[r2SCAN] intermetallic InSn in P6₃/mmc (remark: doubtful): D(E) averaged from about 0.2 eV below to about 0.2 eV above E_F = 0.542 states/eV per atom, average Fermi velocity = 11.04 10⁵ m/s
[PBEsol] La3AlN in Pm-3m, on the lattice of Er3AlN: D(E) averaged from about 0.2 eV below to about 0.2 eV above E_F = 0.496 states/eV per atom
[r2SCAN] SnPbGe₂ (tin lead germanide) in Pmm2 (remark: doubtful: the k-mesh, or the interpolation on it, may be too coarse): D(E) averaged from about 0.2 eV below to about 0.2 eV above E_F = 0.436 states/eV per atom
[r2SCAN] TiVSi₂ (titanium vanadium silicide) in Immm: D(E) averaged from about 0.2 eV below to about 0.2 eV above E_F = 0.557 states/eV per atom, average Fermi velocity = 4.592 10⁵ m/s
[PBE+D3(BJ)] Se in C2/m (remark: doubtful): D(E) averaged from about 0.2 eV below to about 0.2 eV above E_F = 0.177 states/eV per atom
[PBEsol] γ-TiCu in P4/nmm: D(E) averaged from about 0.2 eV below to about 0.2 eV above E_F = 0.591 states/eV per atom
[PW91] Ta₂V₂CN₃ in P6̄m2 (remark: doubtful): D(E) averaged from about 0.2 eV below to about 0.2 eV above E_F = 0.541 states/eV per atom
[PBEsol] ScNi2 in Fd-3m, +3.6% shear strain between [110] and [001]: D(E) averaged from about 0.2 eV below to about 0.2 eV above E_F = 0.714 states/eV per atom, ΔE vs. the undeformed cell = 4.576 meV per atom, shearing stress = 3.081 GPa